First-principles data

1. tetragonal Ga4IrPt3Sr2 (space group P-4m2, #115), neutral Ga vacancy (V(Ga)) (site 3 of 3), simulation box of 30 atoms: DFT-r2SCAN mean radial displacement of the defect's first coordination shell (positive outward) -0.044 Å, maximum host-atom displacement Δr_max 0.390 Å
2. tetragonal Ta4W3 (space group I4/mmm, #139), neutral W vacancy (V(W)) (next to 8 Ta), simulation box of 35 atoms: DFT-r2SCAN mean radial displacement of the defect's first coordination shell (positive outward) -0.064 Å, maximum host-atom displacement Δr_max 0.065 Å
3. cubic Co4CuTa (space group F-43m, #216), neutral Co vacancy (V(Co)), simulation box of 24 atoms: DFT-r2SCAN mean radial displacement of the defect's first coordination shell (positive outward) -0.179 Å, maximum host-atom displacement Δr_max 0.244 Å
4. tetragonal Bi5PtSr8 (space group I-4, #82), neutral Bi vacancy (V(Bi)) (site 2 of 2), simulation box of 28 atoms: DFT-r2SCAN mean radial displacement of the defect's first coordination shell (positive outward) 0.125 Å, maximum host-atom displacement Δr_max 0.340 Å
5. YScN2 (space group Pmm2), neutral Sc-on-Y antisite (site 3 of 4), 32-atom cell: DFT-r2SCAN mean radial displacement of the defect's first coordination shell (positive outward) -0.058 Å, maximum host-atom displacement Δr_max 0.082 Å
6. Pd6Ag2Ge (space group P-62m), neutral Ag-on-Pd antisite (13-fold site), 27-atom cell: DFT-r2SCAN mean radial displacement of the defect's first coordination shell (positive outward) 0.007 Å, maximum host-atom displacement Δr_max 0.141 Å
7. monoclinic Ag8ScZn4 (space group C2/m, #12), neutral Ag vacancy (V(Ag)) (12-fold site), simulation box of 26 atoms: DFT-r2SCAN mean radial displacement of the defect's first coordination shell (positive outward) -0.071 Å, maximum host-atom displacement Δr_max 0.311 Å
8. cubic O4TiZn2 (space group Fd-3m, #227), neutral Zn vacancy (V(Zn)), simulation box of 28 atoms: DFT-r2SCAN mean radial displacement of the defect's first coordination shell (positive outward) 0.139 Å, maximum host-atom displacement Δr_max 0.180 Å
9. orthorhombic Cd3PbSe3Te (space group Pmm2, #25), neutral Se vacancy (V(Se)) (next to 3 Cd and 1 Pb), simulation box of 32 atoms: DFT-HSE06 mean radial displacement of the defect's first coordination shell (positive outward) -0.464 Å, maximum host-atom displacement Δr_max 0.835 Å
10. trigonal K3O9Ta2Zr (space group P-3m1, #164), neutral K vacancy (V(K)) (site 2 of 2), simulation box of 45 atoms: DFT-r2SCAN mean radial displacement of the defect's first coordination shell (positive outward) 0.043 Å, maximum host-atom displacement Δr_max 0.048 Å
11. triclinic Se9Ta2 (space group P-1, #2), neutral Se vacancy (V(Se)) (site 4 of 9), simulation box of 44 atoms: r²SCAN+D3(BJ) (remark: doubtful: the cell, or its vacuum, may be too small for this result) mean radial displacement of the defect's first coordination shell (positive outward) -0.211 Å, maximum host-atom displacement Δr_max 1.026 Å
12. tetragonal AsAu5Mg (space group P4/mmm, #123), neutral Au vacancy (V(Au)) (10-fold site), simulation box of 28 atoms: DFT-r2SCAN mean radial displacement of the defect's first coordination shell (positive outward) -0.051 Å, maximum host-atom displacement Δr_max 0.151 Å